DFT results

Cu2BiO4 in I41/a was studied in r2SCAN+U, where its calculated density equals 8.18 g cm⁻³ and its energy above the convex hull of competing phases equals 20 meV/atom. WNb3 in Fm-3m was studied in r2SCAN meta-GGA, where its calculated density equals 11.07 g cm⁻³, its energy above the convex hull of competing phases equals 9 meV/atom, its atomisation energy per atom equals 6.84 eV atom⁻¹ and its density of states at the Fermi energy equals 1.06 per eV per atom.